Compound; Symmetry; System; Method; Remark; Result
ordered Mg₀.₂₅Cd₀.₇₅S; P-43m; -; r2SCAN+rVV10; -; ΔH_f -1.00 eV per atom
marcasite-type FeSe₂; Pnnm; bromine replacing selenium (Br_Se); r2SCAN with HSE06 band edges; -; "number of singly occupied orbitals in the +1 charge state 0.00; number of singly occupied orbitals in the 0 charge state 1; number of singly occupied orbitals in the -1 charge state 0.00"
P₂S₇Zr; Fddd; neutral phosphorus-site vacancy (V_P), P-rich limit; r2SCAN+rVV10; -; "unrelaxed defect formation energy 6.57 eV; total magnetic moment change ΔM 1 Bohr magnetons"
BaMgO₂; Cmcm; nitrogen replacing oxygen (N_O), Wyckoff site 4c, atomic coordinates 0, 0.69, 0.25; HSE06 hybrid DFT; -; "charge-state transition level (0/1+) referenced to the VBM 1.25 eV; charge-state transition level (0/1+) under the CBM 3.44 eV; charge-state transition level (1-/0) referenced to the VBM 2.55 eV; charge-state transition level (1-/0) under the CBM 2.14 eV"
rhombohedral AlLaO₃; -; lanthanum-site vacancy (V_La), at the allowed chemical potentials that minimize its formation energy; r2SCAN with HSE06 band edges; -; "formation energy in the +1 charge state with the Fermi level at the valence band maximum 5.84 eV; formation energy in the -2 charge state with the Fermi level at the valence band maximum 7.02 eV; formation energy in the -3 charge state with the Fermi level at the valence band maximum 8.28 eV"
monoclinic HfO₂; P2₁/c; pair made of an oxygen-site vacancy and aluminum replacing hafnium (V_O–Al_Hf); PBE0; -; "charge-state transition level (1+/2+) referenced to the VBM 0.91 eV; charge-state transition level (0/1+) referenced to the VBM 4.66 eV; charge-state transition level (1-/0) referenced to the VBM 4.96 eV; charge-state transition level (2-/1-) referenced to the VBM 5.99 eV"
Cd₂P₄SiSn(110) surface; I-4; P-terminated, with CdSn beneath, from the bulk band edges; r2SCAN meta-GGA; -; electron affinity (EA) 3.88 eV
CaO₃Sb(0001) surface; R3; Sb-terminated, with 3 O beneath; r2SCAN meta-GGA; -; "averaged surface energy E_surf 0.56 J m-2; average isotropic surface stress (positive = tensile) 2.8 N/m"
PdScY(101) surface; Pnma; YPd-terminated, with Y beneath; r2SCAN meta-GGA; -; "shift of the outer Pd atoms toward the vacuum, relative to the slab midplane -0.19 Å; shift of the outer Y atoms toward the vacuum, relative to the slab midplane 0.00 Å"
O₆Pb₂TiZr; R3m; arsenic replacing oxygen (As_O), 9b position, fractional coordinates 0.18, 0.82, 0.8, optimal growth conditions for forming the defect; r2SCAN with HSE06 band edges; further charges may be stable; "formation energy in the +3 charge state with the Fermi level at the valence band maximum -1.83 eV; formation energy in the +1 charge state with the Fermi level at the valence band maximum 2.77 eV; formation energy in the 0 charge state with the Fermi level at the valence band maximum 4.99 eV; formation energy in the -1 charge state with the Fermi level at the valence band maximum 6.74 eV"
Ga₂NiRu(100) surface; P4/mmm; NiGa-terminated, with RuGa beneath; r2SCAN meta-GGA; -; workfunction 5.02 eV
In₆O₁₂W; R-3; self-trapped hole; r2SCAN meta-GGA; -; "energy gain of the trapped state over the delocalized state 0.78 eV; energy level above the valence band maximum 2.02 eV; distortion energy E_dist 1.24 eV; migration barrier 0.23 eV"
BrMoNdO₄; P-1; bromine-on-oxygen antisite defect (Br_O), 2i position, fractional coordinates 0.19, 0.43, 0.7; HSE06 hybrid DFT; 4f levels left out; "charge-state transition level (0/1+) referenced to the VBM 1.48 eV; charge-state transition level (0/1+) under the CBM 1.58 eV"
Ag4OF2; C2/m; (001) surface, ending in half a plane of O over Ag; r2SCAN meta-GGA; -; workfunction 5.53 eV
Si; Fd-3m; N migration by the interstitial mechanism, diamond-cubic, charge +1; r2SCAN meta-GGA; The lowest form's or the saddle's largest moves, in the smaller cell and then in HSE06, add up to over 0.8 Å, so HSE06's value is less sure; "migration energy (E_m) parallel to [0 1 1] 1.08 eV; E_m (3D, upper bound) 1.13 eV"
β-N₄Si₃; P6₃/m; pair made of titanium replacing silicon and carbon replacing silicon (Ti_Si–C_Si); r2SCAN meta-GGA; -; "charge-state transition level (0/1+) referenced to the VBM 0.31 eV; charge-state transition level (1-/0) referenced to the VBM 2.86 eV; charge-state transition level (2-/1-) referenced to the VBM 3.34 eV; charge-state transition level (3-/2-) referenced to the VBM 4.55 eV"
galena (PbS); Fm-3m; phosphorus replacing sulfur (P_S); r2SCAN+rVV10 with HSE06 band edges; -; "charge-state transition level (1-/0) referenced to the VBM 0.00 eV; charge-state transition level (1-/0) under the CBM 0.80 eV"
Mg₆O₈Zr; Fm-3m; aluminum replacing zirconium (Al_Zr); r2SCAN with HSE06 band edges; "further charges may be stable; The perfect crystal gains by a distortion that a defect or a carrier set off in another calculation, so it is probably unstable at 0 K, and these numbers are for the undistorted form; Its formation energy is below zero at every Fermi level, so either the crystal takes up this defect in bulk, or a competing phase that would limit it isn't listed"; spectral width of the emission at T = 300 K (e⁻ capture, initial q = 0) 0.81 eV
GaPSiSr₂; P2₁/m; phosphorus-site vacancy (V_P); DD-RSH-CAM; further charges may be stable; "charge-state transition level (0/1+) referenced to the VBM 0.41 eV; charge-state transition level (0/1+) under the CBM 0.01 eV"
NiSnTe; Pmn21; (001) surface, ending in half a plane of Ni over Te and, on the other side, ending in half a plane of Ni over Sn; r2SCAN meta-GGA; -; "averaged surface energy E_surf 0.77 J m-2; average isotropic surface stress (positive = tensile) 0.8 N/m"
AsS; Pbcn; sulfur-site vacancy (V_S), 8d site (0.11, 0.39, 0.54), growth conditions most favorable to the defect; r2SCAN+rVV10 with HSE06 band edges; -; defect formation energy E^f for a mid-gap Fermi level 0.52 eV
NiO₈S₂Sn(001) surface; C2/m; terminated by half a plane of Sn, with O beneath, from the bulk band edges; HSE06 hybrid DFT; -; electron affinity (EA) 2.05 eV
C1b AuMnSb(100) surface; -; terminated by half a plane of Au, with MnSb beneath; r2SCAN meta-GGA; -; workfunction 4.34 eV
AsCu₂PSi₂Zr₂(001) surface; P4mm; terminated by 2 Cu, with P beneath and, on the other side, As-terminated, with Zr beneath; r2SCAN meta-GGA; -; "averaged surface energy E_surf 1.44 J m-2; average isotropic surface stress (positive = tensile) 1.5 N/m"
Ba₂Mn₃O₂Sb₂(101) surface; I4/mmm; terminated by half a plane of MnO, with Sb beneath; r2SCAN meta-GGA; -; atom-projected moment m of the Mn atoms closest to the surface 4.01 Bohr magnetons
AlBa₂NbO₆; Fm-3m; silicon replacing aluminum (Si_Al); HSE06 hybrid DFT; further charges may be stable; "charge-state transition level (0/1+) referenced to the VBM 3.91 eV; charge-state transition level (0/1+) under the CBM 0.57 eV"
Gd₂O₁₄S₂Te₂Zn(010) surface; P-1; O-terminated, with O and OTe beneath; r2SCAN meta-GGA; -; surface energy per unit area 0.36 J m-2
ordered CdTe₀.₇₅Se₀.₂₅; P-43m; interstitial tellurium (Teᵢ); r2SCAN+rVV10 with HSE06 band edges; -; "zero-phonon line for electron capture in charge state +1 1.15 eV; E_rel (e⁻ capture at q = +1) 0.26 eV; average phonon energy for electron capture in charge state +1 15 meV; lower bound on the Huang–Rhys factor S for electron capture in charge state +1 16.8; classical barrier for nonradiative electron capture in the +1 charge state 0.78 eV; vertical emission energy for radiative electron capture by the +1 state 0.90 eV"
C15 ZrFe2; Fd-3m; (110) surface, ending in half a plane of Fe over ZrFe; r2SCAN meta-GGA; -; isotropic surface stress f (tensile positive) 1.5 N/m
Tm2Pd2In; P4/mbm; neutral Tm vacancy, Tm-rich; r2SCAN meta-GGA; -; "unrelaxed defect formation energy 3.53 eV; change in total magnetization ΔM (4f moments not counted) 0.0 Bohr magnetons"
S₄Se₂W₃(0001) surface; P3m1; S-terminated, with W, S and Se beneath, from the bulk band edges; HSE06 hybrid DFT; -; electron affinity (EA) 4.08 eV
AlCl₃(110) surface; C2/m; Cl-terminated, with Al beneath; r2SCAN+rVV10; -; surface energy per unit area 0.27 J m-2